First-principles data

PBEsol gives Nb2InO6 (C2/m, #12) (at 16 GPa) a mean atomic volume of 12 Å³ per atom.
r2SCAN predicts that Ti2Ru7 (Fmmm, #69) (+0.5% [001] uniaxial strain) has a lattice parameter along the a axis of 4.644 Å, a lattice constant b of 9.016 Å, a unit cell dimension c of 12.53 Å, a volumetric mass density of 10.17 g/cm3, an average nearest-neighbor distance of 2.506 Å and a minimum first-shell coordination distance d_min of Ti of 2.739 Å.
HSE06+D3 predicts that C4H5F3O3 (P-1, #2) (at 1.5 GPa) has a d_max from C to its first coordination shell of 1.537 Å and a volumetric strain of -8.137 %.
HSEsol predicts that YCu2GeP (I4mm, #107) has a mean density of states in a window of roughly ±0.2 eV centred on EF of 0.387 states/eV per atom.